HSE06 predicts that F_S + V_S (same atomic plane) in a free-standing 2H-MoS2 ML (remark: such sites, shapes and spins missed their lab check) has a nearest-neighbour F–Mo distance in charge state -1 of 2.18 angstrom and a q_Bader(F), charge state -1 of -0.73 e.

rev-vdW-DF2//r2SCAN+rVV10 predicts that the reaction N(surface) + 3/2 F2(g) → 3 F(surface) + 1/2 N2(g) on initially bare TiN(100), after replacing 2.8 N per nm² by 3 F each (0.71 nm² surface cell) (remark: not checked against measurements; a rebuilt layer, which a real surface needn't reach) has a mean energy of reaction for building up this coverage from zero of -10.24 eV.

HSE06 (partly with r2SCAN force constants) + T-matrix and Boltzmann transport gives an interstitial chlorine atom in zinc-blende silicon carbide (+1 charge state, 1 × 10²⁰ defects per cm³, excluding phonon scattering by free carriers) (remark: the same calculation in r2SCAN missed its lab check on dopants that give free carriers; the defect's scattering is probably a little low; may not be converged in the phonon mesh; from a small supercell, whose images affect the defect strongly) a lattice thermal conductivity reduction at 300 K of 55 % and an added lattice thermal resistivity Δ(1/κ_L) at 300 K of 2.2 m K/kW.

DD-PBE0 + transition-state theory with r2SCAN prefactors predicts that H interstitial in low-density amorphous InGaZnO4 (5.53 g/cm³) (168-atom supercell, sample 8) (remark: a learned potential made the glass; the activation energy is too high, to judge by measurements) has an E_a(D) of the defect (q = +1, 100–400 °C) of 1.46 eV and a log10 of the Arrhenius prefactor of the diffusivity in cm²/s for charge +1 between 100 and 400 °C of -0.8.

optB86b-vdW gives an antiparallel PtS2 homobilayer with the stacking sequence AbC AcB (under +2% biaxial strain, stacking listed bottom to top, anions in uppercase) (remark: not checked against measurements) a calculated band gap of 0.97 eV.

PBE0-D3(BJ) gives the gas-phase reaction ZrF4(py) → ZrF4 + pyridine (py: pyridine) a d(Zr-N) to the leaving ligand in the reactant of 2.445 angstrom, a total WMBO to the leaving ligand of 0.28, a relaxed force constant of the bond that breaks of 84 N/m, a Bader charge of the leaving ligand in the reactant of 0.09 e and a D_e (frozen fragment geometries) of 130 kJ/mol.

harmonic transition-state theory on r2SCAN+rVV10//rev-vdW-DF2 gives CH2N* → CH2* + N* on the Al-terminated θ-CuAl2(001) surface (remark: the same calculation in rev-vdW-DF2 missed its lab check on barriers) a lg(k_fwd/s⁻¹) at 200 °C of 1.0, a lg(k_fwd/s⁻¹) at 300 °C of 3.2, a lg(k_fwd/s⁻¹) at 400 °C of 4.8 and a lg(k_rev/s⁻¹) at 300 °C, site-normalised, unit coverages of -6.9.

rev-vdW-DF2//r2SCAN+rVV10 predicts that an inhibitor layer of pentanenitrile (bound by BuCN → C5H8N* + ½ H2) on bare Mo(110) (1.54 nm² cell) (remark: r2SCAN+rVV10 missed its lab check on layers' densities and losses) has a reaction energy per additional molecule on increasing the coverage from 0 to 0.7 nm⁻² of -3.32 eV, a reaction energy per additional molecule on increasing the coverage from 0.7 to 1.3 nm⁻² of -3.31 eV, a reaction energy per additional molecule on increasing the coverage from 1.3 to 2 nm⁻² of -2.79 eV, a reaction energy per additional molecule on increasing the coverage from 2 to 2.6 nm⁻² of -1.84 eV and a reaction energy per additional molecule on increasing the coverage from 2.6 to 3.3 nm⁻² of -0.07 eV.

ωB97M-V//PBE0-D3(BJ) gives gaseous V(NiPr2)4 a ground-state spin multiplicity, M = 2S + 1 of 2.

scalar-relativistic r2SCAN gives an isolated pair of neutral N and Pb atoms (lowest electronic state found, relative to the separate atoms) (remark: not checked against measurements; lacks spin-orbit coupling, which matters here) a pair interaction energy at an interatomic distance of 1.4 Å of 7.623 eV, a pair interaction energy at an interatomic distance of 1.5 Å of 3.114 eV, a pair interaction energy at an interatomic distance of 1.6 Å of 0.403 eV, a pair interaction energy at an interatomic distance of 1.8 Å of -1.899 eV and a pair interaction energy at an interatomic distance of 2 Å of -2.259 eV.

rev-vdW-DF2//r2SCAN+rVV10 gives the reaction GeH4 → GeH3* + H* (with the H going to the surface's O, opening one of the surface's Si-O bonds) on dehydrated a-SiO2 (1.4 free OH nm⁻², strained and exposed Si) (1.45 nm² supercell) (remark: r2SCAN+rVV10 missed its lab check on barriers; one patch of a glass that a learned potential made; the slab has a lower form) an activation energy from the adsorbed state of 1.21 eV and a transition-state energy relative to the separated reactants of 0.93 eV.

a collision-limit estimate on ωB97M(2)//PBE0-D3(BJ) gives the gas-phase reaction LaCp3(py) → LaCp3 + pyridine (py: pyridine) (remark: not checked against measurements) an upper-bound log10 k(p→∞) at 200 °C, with k in s⁻¹ of 8.9, an upper-bound log10 k(p→∞) at 300 °C, with k in s⁻¹ of 10.5 and an upper-bound log10 k(p→∞) at 400 °C, with k in s⁻¹ of 11.7.

r²SCAN predicts that a Zn atom (bonded to 4 O; 3.60 Å from the defect) at interstitial H (charge +1; as a hydroxyl; nearest metals In at 2.5 Å, In at 2.5 Å, In at 3.0 Å, In at 3.0 Å and In at 3.0 Å) in amorphous multicomponent oxide with In, Ga and Zn cations in a mole ratio of 5:1:3 (remark: such values missed their lab check; a learned potential made the glass) has a zinc-67 quadrupolar coupling C_Q of -22.8 MHz and a η_Q of 0.86.

ωB97M-V//PBE0-D3(BJ) gives the gas-phase reaction SiMe3(NHSiMe3) + H2O → SiMe2(NHSiMe3)(OH) + CH4 a reaction enthalpy at 298 K of -111.6 kJ/mol, a Gibbs energy change on reaction at 298 K and 1 bar of -109 kJ/mol, a Gibbs energy change on reaction at 500 K and 1 bar of -108 kJ/mol and a Gibbs energy change on reaction at 700 K and 1 bar of -106 kJ/mol.

HSE06 on r2SCAN+rVV10 geometries predicts that Si-alloyed polar Pca2₁ Hf0.5Zr0.5O2 with Si on 6.25% of cation sites (uniform switching through the tetragonal structure, (111) film, ε_biax = -1%, one quasirandom Hf15Zr15Si2O64 cell) (remark: the tetragonal structure is distorted) has a calculated band gap (at the transition state) of 5.59 eV.

PBEsol on rescaled r2SCAN geometries predicts that a suspended (111)-oriented film, 0.62 nm in thickness, of copper (No. 225) (3 atomic layers thick, top surface covered by an ordered oxygen overlayer at 9 atoms nm⁻²) (remark: not checked against measurements) has a surface binding energy per adsorbed O atom with respect to ½ O2 (negative if favourable, not ZPE-corrected) of -1.09 eV.

a mean-field microkinetic model on rev-vdW-DF2 (worse than guessing on published processes) gives Ru-on-Ru(0001) thermal ALD (precursor: Ru(C5H5)(CO)2(CH3), reactant: O2) (doses: 10 Pa for 2 s then 100 Pa for 10 s, with 5 s purges) (remark: this model missed its lab check; the model has no sink for the precursor's carbon, so any that stays limits growth; no growth of Ru, with solid C favoured; that may be false, as this functional puts deposition too far uphill) a net areal density of Ru atoms added per cycle at 100 °C of 0.00 atoms/nm² and a net areal density of Ru atoms added per cycle at 200 °C of 0.00 atoms/nm².

HSE06 ΔSCF on r2SCAN+rVV10 geometries gives a C atom (bonded to 3 H and C; 1.6 Å above the adsorbate-free surface's top heavy atom) of intact adsorbed ZnEt2 on hydroxylated monoclinic HfO2(-111), with 2.3 terminal OH and 2.3 bridging OH per nm² (coverage 0.76 per nm²) (remark: its lab check passed, but had no case like this) an E_B(C 1s) (adsorbate-free surface E_vac = 0, calibrated to one experimental line) of 289.51 eV.

PBE0-D3(BJ) gives gaseous GaPhCl2 a d(Ga-C), centre to ligand of 1.916 angstrom, a d(Ga-Cl), centre to ligand of 2.128 angstrom, an IAO net atomic charge on the central gallium atom of 0.83 e and a Bader partial charge on the Ga centre of 1.49 e.

r2SCAN with spin–orbit coupling gives monoclinic CoGe (C2/m) (r2SCAN structure, axes b < c < a) a ρ·λ (constant-MFP model, with ρ taken as 3/Tr σ) of 12.1 ×10⁻¹⁶ Ω m².

PBEsol predicts that F impurity at the Σ5 (310)[001] symmetric tilt grain boundary in face-centered cubic Ir (0.94 nm² per solute atom) (remark: only its sign in r2SCAN was checked against measurements; a lower, rearranged form isn't counted) has a free-surface minus interface segregation energy per solute atom (Rice-Wang, negative = embrittling), with the most stable site on either fracture surface of -3.65 eV.

B2GP-PLYP-D3(BJ)//ωB97X-D3(BJ) gives the gas-phase dissociative electron attachment e⁻ + Ir(iPr-amd) → Ir⁻ + iPr-amd (iPr-amd: N,N'-diisopropylacetamidinato) (remark: not checked against measurements) a thermodynamic threshold energy at 0 K of 1.99 eV.

ωB97M-V//ωB97X-D3(BJ) gives gaseous RuOCl2 (name: dichlorooxoruthenium) a Ru 4d contribution to the orbital occupied by the extra electron at the optimized anion geometry of 65 %, an O 2p contribution to the orbital occupied by the extra electron at the optimized anion geometry of 26 %, a Cl 3p contribution to the orbital occupied by the extra electron at the optimized anion geometry of 6 % and an excess-electron orbital RMS radius (optimised anion) of 1.4 angstrom.

r2SCAN ΔSCF on r2SCAN+rVV10 geometries predicts that a surface W atom (bonded to 10 W, and to O and Ru of the adsorbate; 0.1 Å above the adsorbate-free surface's top heavy atom; one of 2 alike) beside reacted RuO4 (split into Ru (on W) and 4 × O (on W)) on bare (110)-oriented tungsten surface (adsorbed at a surface density of 0.88 × 10¹⁴ per cm²) (remark: its lab check passed, but had no case like this; other products may be lower) has a W 4f7/2 binding energy (referenced to the Fermi level, calibrated to one measured line) of 31.46 eV, a W 4f7/2 binding energy shift relative to the substrate peak of 0.07 eV, a W 4f7/2 BE shift from the substrate line (initial-state part only) of 0.22 eV and a final-state relaxation term in BE(W 4f7/2) − BE(substrate W 4f7/2) of -0.15 eV.